[GGA-PBEsol] copper titanium germanide (CuTiGe) (I4/mmm), Ga_Ge, sublattice concentration 1/18: substitution energy E_sub = 0.57 eV